At the r2SCAN meta-GGA level, BaSrCa2Pt in P2/m shows a near-Fermi-level density of states (DOS, window half-width ≈ 0.4 eV) of 0.767 states/eV per atom. At the HSE06 hybrid DFT level, Ni substituting for Ir (next to 12 Ir) in Ir7Ga in Fm-3m (3.57% Ni) shows a near-Fermi-level density of states (DOS, window half-width ≈ 0.4 eV) of 0.547 states/eV per atom. At the r2SCAN+SOC level, the magnesium gold germanide MgAu6Ge in P4/mmm, no. 123 shows a near-Fermi-level density of states (DOS, window half-width ≈ 0.4 eV) of 0.355 states/eV per atom. According to DFT (PBEsol), the palladium silver sulfide PdAgS4 in P2/c, no. 13 has a near-Fermi-level density of states (DOS, window half-width ≈ 0.4 eV) of 0.499 states/eV per atom. According to HSE12s, intermetallic FeIr7 in Fm-3m, no. 225 has a near-Fermi-level density of states (DOS, window half-width ≈ 0.4 eV) of 0.561 states/eV per atom and a largest on-site spin moment of 3.941 μ_B. At the r2SCAN meta-GGA level, the zirconium platinum silicide Zr3Pt4Si4 in Immm, no. 71 shows a near-Fermi-level density of states (DOS, window half-width ≈ 0.4 eV) of 0.302 states/eV per atom. At the r2SCAN meta-GGA level, a Ni atom occupying a vanadium lattice site (Ni_V) in hafnium vanadium hydride HfV2H4 in I41/a, no. 88 (25% Ni) shows a near-Fermi-level density of states (DOS, window half-width ≈ 0.4 eV) of 0.433 states/eV per atom. At the r2SCAN meta-GGA level, a neutral Al vacancy (V_Al) (next to 2 Al and 10 Ni) in intermetallic Ni7Al3 in C2/m, no. 12 (30-atom cell) shows a near-Fermi-level density of states (DOS, window half-width ≈ 0.4 eV) of 0.876 states/eV per atom. At the BEEF-vdW level, a Cd atom occupying a Cu lattice site (Cd_Cu) (next to 6 Hf and 3 Zn) in intermetallic HfCuZn in P31m, no. 157 (1 in 9) shows a near-Fermi-level density of states (DOS, window half-width ≈ 0.4 eV) of 0.630 states/eV per atom. At the SOGGA11 level, the calcium nickel antimonide CaNi4Sb2 in P42/mnm, no. 136 shows a near-Fermi-level density of states (DOS, window half-width ≈ 0.4 eV) of 0.929 states/eV per atom. At the SCAN level, U2Ce2B3C5 in Pmm2, no. 25 shows a near-Fermi-level density of states (DOS, window half-width ≈ 0.4 eV) of 0.798 states/eV per atom. According to HSE12s, NbHf2S3Te3 in P3m1, no. 156 has a near-Fermi-level density of states (DOS, window half-width ≈ 0.4 eV) of 0.349 states/eV per atom.